Compound; Space group; Theory; Remark; Electron band mass [m0]
LaPO4; I41/a, no. 88; PBEsol; doubtful; 5.69
Ca2BiNbO6; R-3, no. 148; PBEsol; doubtful; 0.89
Mg3Zn2O5; R-3m, no. 166; PBEsol; -; 0.29
BaMgN12; F222, no. 22; r2SCAN; -; 0.79
CdHg2S3; Cmc21, no. 36; r2SCAN; -; 0.06
YAlIn2N4; P-42m, no. 111; TM; -; 0.17
ScAsO4; Cmmm, no. 65; PBEsol; -; 0.32
CsKBi2O5; P1; LDA; -; 1.27